With a fit to the RPA's screening (on r2SCAN's bands), we obtain for Ti2SnO6 (P-31m) an inverse range of the screening of 1.45 Å⁻¹.